DFT results

[LAK on r²SCAN geometries] low-density a-InGaZnO4 model with ρ = 4.75 g·cm⁻³, Zn atom (bonded to 4 O at 1.91 to 2.06 Å), defect-free quenched configuration #5 (remark: such values missed their lab check; a learned potential made the glass): zinc-67 quadrupolar coupling C_Q = -19.1 MHz